Computed values

| compound | system | method | remark | result |
|---|---|---|---|---|
| SiH2I2 on 1 ML fcc-site H preadsorbed on Ru(0001) | coverage 0.99 per nm², intact | r²SCAN+rVV10 | - | total Bader charge summed over the adsorbate atoms, net of nuclear charge 0.02 e; ΔΦ -0.17 eV |
| Hf(NEt2)4 adsorbed on α-cristobalite SiO2(101) with 2.4 OSiMe3 and 2.4 OH per nm² | coverage 0.61 per nm², intact | r²SCAN+rVV10 | one of several forms of this termination | total Bader charge summed over the adsorbate atoms, net of nuclear charge 0.01 e; adsorption-induced change in vacuum level, ΔE_vac 0.10 eV |
| cyclo-CCCHCH(O)CHCH adsorbed on Mo(110) | - | rev-vdW-DF2 | some starts fell apart, so it may be short-lived | q_Bader(ads) -2.13 e; adsorption-induced work function shift Δφ for a surface area of 1.12 nm² per adsorbate -0.41 eV; highest unscaled harmonic adsorbate frequency ω_max 3039 cm-1 |
| Rh(cod)Cp adsorbed on Rh(111) precovered with 1.3 (Cp) per nm² | 1.57 nm² cell, cod: 1,5-cyclooctadiene | rev-vdW-DF2 | - | q_Bader(ads) 0.00 e; Δφ on adsorption -0.79 eV; highest unscaled harmonic adsorbate frequency ω_max 3112 cm-1 |
| (benzene)(1,3-cyclohexadiene)ruthenium adsorbed on amorphous HfO2 with 6.7 OH per nm² | coverage 0.84 per nm², intact | r²SCAN+rVV10 | one small patch, and a learned potential made the glass | total Bader charge summed over the adsorbate atoms, net of nuclear charge 0.00 e; adsorption-induced change in vacuum level, ΔE_vac -0.08 eV |
| CH4 adsorbed on Ir(111) precovered with 7.8 CH3 per nm² | 1.03 nm² cell | rev-vdW-DF2 | - | q_Bader(ads) 0.00 e; Δφ on adsorption -0.01 eV; highest unscaled harmonic adsorbate frequency ω_max 3060 cm-1 |